Calculated properties

| Formula | Space group | System | Theory | Remark | Surface energy [J/m²] |
|---|---|---|---|---|---|
| orthorhombic CoZnSn | Ama2, #40 | (100)-oriented surface, film thickness 10.3 Å | r2SCAN meta-GGA | - | 1.20 |
| triclinic Sc$_{2}$GeTe$_{4}$ | P$\bar{1}$, #2 | (001)-oriented surface, film thickness 19.2 Å | DFT-LDA | doubtful: it includes the strain energy of another functional's geometry | 0.94 |
| tetragonal YMnVSi$_{2}$ | I$\bar{4}$m2, #119 | (100)-oriented surface, film thickness 5.7 Å | DFT (PBEsol) | doubtful | 2.26 |
| tetragonal PbSnSe$_{2}$ | P4/nmm, #129 | (100)-oriented surface, film thickness 8.7 Å | PET-MAD-S 1.6 (machine-learned potential) | - | 0.23 |